Calculated properties

A15 CoV3
functional: DFT-PBE
net magnetic moment μ: 0.00 Bohr magnetons per atom

Ni3Li5O8 [P-1]
functional: DFT-r2SCAN
remark: the magnetic order is undecided
net magnetic moment μ: 0.04 Bohr magnetons per atom